DFT results

According to ωB97X-D3(BJ), an intermediate of the gas-phase protolysis Ti(N(CH3)2)3Cp + HCOOH → Ti(N(CH3)2)2(HCOO)Cp + HN(CH3)2 (2S + 1 = 1, sole reacting bonds: old Ti-N, new H-N) has a Ti-N distance (bond that the reaction breaks) of 2.13 Å, a Ti-N Mayer bond order (bond that the reaction breaks) of 0.58, a H-O distance (bond that the reaction breaks) of 1.59 Å, a H-O Mayer bond order (bond that the reaction breaks) of 0.30, a Ti-O distance (bond that the reaction forms) of 3.90 Å and a Ti-O Mayer bond order (bond that the reaction forms) of 0.03.